Calculated properties

Crystal, Symmetry, Case, Method, Remark, Result
beta-LiAl, No. 227, -, r2SCAN, -, cell volume per atom 16.1 Å^3/atom
orthorhombic TiVSi4, No. 22, -, r2SCAN, -, DOS within ~0.2 eV of E_F 0.312 states/eV per atom
monoclinic In2AlN3, No. 8, -, MACE-MPA-0 (machine-learned potential), -, enthalpy of formation -0.40 eV per atom
tetragonal ordered Hf0.5Ti0.5N, No. 129, -, LDA, doubtful: it includes the strain energy of another functional's geometry, enthalpy of formation -2.40 eV per atom
tetragonal BaCdPF, No. 129, under biaxial strain of +1.5% in the (001) plane, LDA, -, out-of-plane strain normal to (001) -1.728 %
orthorhombic SrPbPBr, No. 25, -, r2SCAN, -, enthalpy of formation -0.97 eV per atom
monoclinic TiSn3S4Te4, No. 12, -, optB88-vdW, -, lowest zone-center optical phonon frequency (negative if imaginary) 13.42 1/cm
ZrPtP2Cl2, P2/m, -, PBE, -, cell volume per atom 21.1 Å^3/atom
rhombohedral Sn2LaTaO6, No. 148, -, PBE, -, harmonic average of the effective mass of holes over crystal directions 0.711 m_0
YTeI, -, "nanosheet, keeping the BiTeI lattice", HSE06, -, theoretical lowest direct bandgap 3.312 eV
monoclinic NbWSi4, No. 12, "+1.5% strain along [010], no Poisson relaxation", PBE, -, average nearest-neighbor distance ⟨d_NN⟩ 2.666 Å; shortest W nearest-neighbour distance 2.660 Å; first-shell W bond distance (max.) 2.685 Å
cubic WO3, No. 221, -, PBEsol, -, Voigt–Reuss–Hill shear modulus 130.7 GPa; E_VRH 333.4 GPa; elastic constant C11 649.9 GPa; elastic constant C12 45.83 GPa; elastic constant C44 68.69 GPa